Computed values

Crystal, Space group, Method, "Relative coherence contribution to the lattice thermal conductivity at 300 K (BTE, r2SCAN) [%]", max-to-min anisotropy ratio of the phonon thermal conductivity at 300 K from r²SCAN BTE calculations, "Lattice contribution to the thermal conductivity along the least conducting axis at 300 K, calculated by solving the BTE with the r²SCAN functional [W/mK]", "Mean relative phonon linewidth at 300 K (BTE, r2SCAN) [%]", "Average κL at 300 K (BTE, r2SCAN) [W/mK]"
tetragonal Rb2ZnSnTe4, No. 121, Boltzmann equation in r2SCAN+rVV10, 5.98, 2.09, 0.97, 2.22, 1.32